Q: What does r²SCAN give for H at an interstitial site paired with a vacancy on the Zr sublattice (H_i–V_Zr) in zircon (ZrSiO4) (charge -1, C1 symmetry, atom: the defect's H, with 1 O as neighbours)?
A: The distance H···O (to the nearest acceptor that the O-H faces) is 2.08 Å, the distance O···O (to the nearest acceptor that the O-H faces) is 2.88 Å and the angle O-H···O (to the nearest acceptor that the O-H faces) is 137 degrees.